When monoclinic B4Cu3O11Pb2 (P2/c) is calculated with r²SCAN+U, the closest B–O contact distance is 1.36 angstrom, the closest Cu–O contact distance is 1.89 angstrom and the closest Pb–O contact distance is 2.38 angstrom.
When monoclinic I4OTe9Ti4 (C2/c) is calculated with r²SCAN+rVV10, the closest Ti–O contact distance is 2.05 angstrom, the closest Te–Te contact distance is 2.72 angstrom, the closest Ti–I contact distance is 2.73 angstrom and the closest Ti–Te contact distance is 2.77 angstrom.
We ran r²SCAN+rVV10 on C7H10ClN3O3S (P-1) and found that its closest H–N contact distance is 1.01 angstrom, its closest C–H contact distance is 1.08 angstrom, its closest C–N contact distance is 1.33 angstrom, its closest C–C contact distance is 1.39 angstrom, its closest O–S contact distance is 1.46 angstrom and its closest C–Cl contact distance is 1.73 angstrom.
When rhombohedral PTeY2 (R-3m) is calculated with r²SCAN+rVV10, the closest Y–P contact distance is 2.80 angstrom and the closest Y–Te contact distance is 3.12 angstrom.
When HgCdS2 (Pnma) is calculated with r²SCAN+rVV10, the closest Hg–S contact distance is 2.47 angstrom and the closest Cd–S contact distance is 2.56 angstrom.
We ran r²SCAN on hexagonal Ir6PuSi4 (P-6m2) and found that its closest Ir–Si contact distance is 2.40 angstrom and its closest Pu–Si contact distance is 3.07 angstrom.
When trigonal Br6CeNaSr (P-31c) is calculated with r²SCAN+U, the closest Ce–Br contact distance is 2.92 angstrom, the closest Na–Br contact distance is 2.96 angstrom and the closest Sr–Br contact distance is 3.07 angstrom.
When monoclinic P2Pt8Sr (C2/m) is calculated with r²SCAN, the closest Pt–P contact distance is 2.26 angstrom and the closest Sr–Pt contact distance is 3.16 angstrom.
When tetragonal AgNScY2 (P4/mmm) is calculated with r²SCAN, the closest Sc–N contact distance is 2.14 angstrom, the closest Y–N contact distance is 2.44 angstrom and the closest Y–Ag contact distance is 3.25 angstrom.
When Zr2AlSe (Cmcm) is calculated with r²SCAN, the closest Al–Al contact distance is 2.54 angstrom and the closest Zr–Se contact distance is 2.79 angstrom.
When KMnGa2(PO4)3·2H2O (C2/c) is calculated with r²SCAN+U, the closest H–O contact distance is 0.98 angstrom, the closest P–O contact distance is 1.51 angstrom, the closest Ga–O contact distance is 1.84 angstrom, the closest Mn–O contact distance is 2.07 angstrom and the closest K–O contact distance is 2.90 angstrom.
When monoclinic DyHo2Li3Te6 (C2/m) is calculated with r²SCAN+rVV10, the closest Li–Te contact distance is 3.01 angstrom, the closest Ho–Te contact distance is 3.05 angstrom and the closest Dy–Te contact distance is 3.06 angstrom.